Calculated properties

| Compound | System | Theory | Remark | Result |
|---|---|---|---|---|
| HfO2 (amorphous) contacted on both sides by TiN(001) | Ti atom (bonded to 5 N at 2.03 to 2.12 Å; 2.2 Å from the defect's centre; 2.1 Å into the electrode from the electrode's other outer plane) at an N vacancy (4.2 Å into the electrode from the electrode's outer plane) in a stack | r2SCAN | one small model of the interface; the stack has a lower, rebuilt form | Bader charge of Ti (ground state) 1.56 e |
| hydroxylated anatase TiO2(001) surface (4.7 terminal OH/nm²) | Ti atom (in C8H19O3Ti; bonded to 3 O, and to 2 O of the surface) of the adsorbed product of the step O-Ti(OtBu)3* + H2O → O-Ti(OH)(OtBu)2* + tBuOH (earlier: Ti(OtBu)4 binds at O-H and loses OtBu as tBuOH), areal coverage of 0.78 per square nanometer | r2SCAN on r2SCAN+rVV10 geometries | the real surface's full reconstruction is left out; the product may have lower forms | Bader charge of Ti (ground state) 2.26 e; Bader charge of Ti (with the core hole, counting its charge) 2.06 e; adsorbate's gain of Bader electrons with the core hole (which overstates the charge transfer) 0.51 |
| bare Si(100) slab with p(2×2) dimer buckling | Ti atom (bonded to 4 I, and to Si of the surface) of intact adsorbed TiI4, areal coverage of 0.85 per square nanometer | r2SCAN on r2SCAN+rVV10 geometries | at best metastable, as a reacted form is lower; less sure, as electrons probably drifted into a level that the hole pulls down | Bader charge of Ti (with the core hole, counting its charge) 1.17 e; local spin moment of Ti (with the core hole) 0.79 μB; adsorbate's gain of Bader electrons with the core hole (which overstates the charge transfer) 0.75 |
| monoclinic O2Zr | titanium–oxygen defect pair (Ti_Zr–O_i), charge -2, atom: Ti with 7 O at 1.86 to 2.62 Å, part of the defect | r2SCAN | - | Bader charge of Ti (ground state) 2.28 e |
| clean (0001) surface of titanium | surface Ti atom (bonded to 9 Ti, and to Cl and Si of the adsorbate; 0.1 Å above the adsorbate-free surface's top heavy atom) beside reacted SiMe3Cl (split into C3H7Si (on Ti), 2 × H (on Ti) and Cl (on Ti)), areal coverage of 0.84 per square nanometer | r2SCAN on r2SCAN+rVV10 geometries | other products may be lower | Bader charge of Ti (ground state) 0.51 e; Bader charge of Ti (with the core hole, counting its charge) -0.17 e |